[ωB97M-V//r2SCAN+rVV10] amorphous SiO2 with 4.1 OH per nm², Co(CO)3(NO) adsorbed, 1.45 nm² cell (remark: not checked against measurements; its electronic state is in doubt; one patch of a glass that a learned potential made; the slab has a lower form): molecular ΔE_ads (negative for binding) = -0.69 eV
[optB88-vdW//r2SCAN+rVV10] a-InGaZnO4 (6.9 OH/nm²), reaction O-H* + Hf(NEtMe)4 → O-Hf(NEtMe)3* + HNEtMe (Hf(NEtMe)4 = tetrakis(ethylmethylamido)hafnium), supercell area of 2.33 nm² (remark: not checked against measurements; one patch of a glass that a learned potential made; the slab has a lower form): E(separated products) − E(separated reactants), with the surface annealed = -2.87 eV
[transition-state theory on rev-vdW-DF2//r2SCAN+rVV10] clean ruthenium (0001) surface, reaction HfCp(NMe2)3 → Hf(C5H5)(NMe2)2* + NMe2* (HfCp(NMe2)3 = (cyclopentadienyl)tris(dimethylamido)hafnium) at a full inhibitor layer of 1-octanethiol (bound by OctSH → C8H17S* + ½ H2; 5.7 per nm²), less one molecule per cell,, lateral cell area 1.57 nm², under 10 Pa of gas (remark: not checked against measurements; from a constrained structure, not a true saddle; the inhibitors move aside, over an unknown barrier; the reference layer relaxed to a lower form; with estimated vibrations): log10 of the rate constant from the adsorbed state in s⁻¹ at 250 °C = -48.5
[transition-state theory on optB88-vdW//r2SCAN+rVV10] clean copper (111) surface, reaction Ru(PhEt)(Et-chd) → Ru(PhEt)* + Et-chd* (Ru(PhEt)(Et-chd) = (1-ethyl-1,4-cyclohexadiene)(ethylbenzene)ruthenium) at a full inhibitor layer of acetylacetone (enol) (bound by Hacac → C5H7O2* + ½ H2; 2.7 per nm²), lateral cell area 1.48 nm², under 10 Pa of gas (remark: not checked against measurements; a spectator ligand has slipped on or left its metal; an unconfirmed saddle; the inhibitors move aside, over an unknown barrier; with estimated vibrations): log10 of the rate constant from the adsorbed state in s⁻¹ at 250 °C = -8.0
[r2SCAN+rVV10] bare TaN(100), cubic phase, distorted, reaction Ru(chd)(CO)3 → Ru(chd)(CO)2* + CO* (Ru(chd)(CO)3 = tricarbonyl(1,3-cyclohexadiene)ruthenium), supercell area of 1.54 nm² (remark: a structure isn't fully relaxed; the ideal slab's distortion is peculiar to this cell; the saddle may be that of another motion): Bader charge of the reacting Ta atom at the transition state = 1.90 e, Bader charge of the reacting Ru atom at the transition state = 0.66 e, Bader charge of the reacting C atom at the transition state = 0.48 e
[transition-state theory on HSE06-D3(BJ)//r2SCAN+rVV10] adsorbate-free amorphous HfO2, reaction HfCp(NMe2)3 → Hf(C5H5)(NMe2)2* + NMe2* (HfCp(NMe2)3 = (cyclopentadienyl)tris(dimethylamido)hafnium), lateral cell area 1.19 nm², under 10 Pa of gas (remark: r2SCAN+rVV10 missed its lab check on sticking probabilities; crowded by its periodic images; one patch of a glass that a learned potential made): log10 of the site-normalised net rate (s⁻¹) at 150 °C, parallel reactions not considered = 4.1, log10 of the site-normalised net rate (s⁻¹) at 250 °C, parallel reactions not considered = 4.1, log10 of the site-normalised net rate (s⁻¹) at 350 °C, parallel reactions not considered = 4.0, log10 of the site-normalised net rate (s⁻¹) at 450 °C, parallel reactions not considered = 4.0
[transition-state theory on rev-vdW-DF2//r2SCAN+rVV10] wurtzite CoO(0001) with 5.7 bridging OH per nm² (a model of cobalt's native oxide), reaction Ru(tmm)(CO)3 → Ru(tmm)(CO)2* + CO (Ru(tmm)(CO)3 = tricarbonyl(trimethylenemethane)ruthenium) at a full inhibitor layer of butylphosphonic acid (bound by BuPO3H2 → PC4H10O3* + H*; 2.8 per nm²), less one molecule per cell,, 1.40 nm² cell, gas at 10 Pa (remark: not checked against measurements; an unconfirmed saddle; this method nearly closes the oxide's gap; with estimated vibrations): Ea(from adsorbed state, 250 °C) in the Arrhenius rate law = 1.92 eV, log10 of the rate constant from the adsorbed state in s⁻¹ at 250 °C = -5.2, log10 of the reaction probability per surface collision at 250 °C = -15.8
[transition-state theory on r2SCAN+rVV10] clean tungsten (110) surface, HfI4 adsorbed on a full inhibitor layer of pyridine (bound by pyridine → C5H4N* + ½ H2; 4.7 per nm²), less one molecule per cell,, lateral cell area 1.48 nm², under 10 Pa of gas (remark: not checked against measurements; it binds more strongly between the inhibitors; with estimated vibrations): log10(θ) at adsorption-desorption equilibrium for the intact molecule, 250 °C, reactions ignored = -3.7
[r2SCAN+rVV10] disordered RuO2 layer on Ru(0001), with 3.8 OH per nm² (a model of ruthenium's native oxide), reaction Hf(NMe2)4 → C8H23HfN4* + H* (by C-H scission; Hf(NMe2)4 = tetrakis(dimethylamido)hafnium) at a full inhibitor layer of butanethiol (bound by BuSH + OH* → C4H9S* + H2O; 3.8 per nm²), less one molecule per cell,, 1.57 nm² cell (remark: an unconfirmed saddle; one patch of a glass that a learned potential made; the reference layer relaxed to a lower form): transition-state H–O distance (reacting atoms) = 1.21 Å, transition-state C–H distance (reacting atoms) = 1.37 Å, transition-state C–Ru distance (reacting atoms) = 3.37 Å
[transition-state theory on rev-vdW-DF2//r2SCAN+rVV10] amorphous Si3N4 with 4.3 F and 4.3 NH per nm², reaction Hf(OtBu)4 → Hf(OtBu)3* + OtBu* (opening one of the surface's Si-N bonds; Hf(OtBu)4 = tetrakis(tert-butoxo)hafnium), 1.16 nm² cell, gas at 10 Pa (remark: this method missed its lab check on sticking probabilities; a higher saddle may lie on the way; crowded by its periodic images; its edge-sharing tetrahedra may be unusually reactive; one patch of a glass that a learned potential made; the product can fall back, so it assumes a further step that takes 1 s; the slab has a lower form; with estimated vibrations): log10 of the site-normalised net rate (s⁻¹) at 150 °C, parallel reactions not considered = -10.0, log10 of the site-normalised net rate (s⁻¹) at 250 °C, parallel reactions not considered = -11.6, log10 of the site-normalised net rate (s⁻¹) at 350 °C, parallel reactions not considered = -12.7, log10 of the site-normalised net rate (s⁻¹) at 450 °C, parallel reactions not considered = -13.5
[rev-vdW-DF2//r2SCAN+rVV10] clean TiN(100) surface, MoO2Cl2 adsorbed on a full inhibitor layer of CF3C2H4SH (bound by CF3C2H4SH → C3H4SF3* + ½ H2; 5.6 per nm²), supercell area of 1.78 nm² (remark: not checked against measurements; its electronic state is in doubt): molecular ΔE_ads (negative for binding) = -0.20 eV
[transition-state theory on r2SCAN+rVV10 (no better than guessing on published processes)] bare Cu(111) versus amorphous SiO2 with 4.1 OH per nm², initial uptake of Si(NCO)4 with no inhibitor, precursor at 10 Pa (remark: this method missed its lab check on sticking probabilities; first steps on ideal surfaces, not a film's selectivity; one patch of a glass that a learned potential made; the reference surface relaxed to a lower form; the slab has a lower form; this approach missed its lab check on selectivity; uptake on Cu(111) may be too high): log10 uptake rate on Cu(111) minus log10 uptake rate on SiO2 at 150 °C = -0.1, log10 uptake rate on Cu(111) minus log10 uptake rate on SiO2 at 250 °C = 0.1